Compound	Symmetry	System	experiment	Functional	Result
Ti8C2N3	C2/m	-	-	PET-OMat-S (machine-learned potential)	K_0 172 GPa
wurtzite CdS	P63mc	+2% biaxial strain in the (10-10) plane	unstrained CdS (P63mc): electron mass 0.2 m_e (0 K)	rSCAN	conduction-band effective mass 0.14 m0